Calculated properties

Formula; Case; Method; Shortest Ni-Mo distance [Å]; Bader charge of the Ni solute [e]; Expansion normal to the boundary, relative to the clean one [Å]
Ni-doped Σ3 (110) twist grain boundary of bcc Mo; substituting for Mo, 2.37 solute atoms per nm²; r²SCAN; 2.64; -0.52; -0.08